Computed values

Q: What does r²SCAN+rVV10 shifted to the HSE06 gap give for the gadolinium chloride Gd₂Cl₃ in C2/m?
A: The calculated E_onset − E_g is 0.14 eV, the direct absorption onset at α = 10 μm⁻¹ is 1.58 eV, the optical absorption coefficient for vertical transitions at a wavelength of 589 nm is 15 per μm and the ideal solar cell efficiency η (thickness L = 0.5 μm, direct absorption) is 27.3 %.